[WC] Co, (0001) film, about 14 Å thick, with Pd for the outermost Co: net magnetization = 1.22 μB per atom
[DFT (r2SCAN)] MnP-type FeP (Pnma), (100) surface, 10.2 Å film (remark: not the ground state): net magnetization = 0.64 μB per atom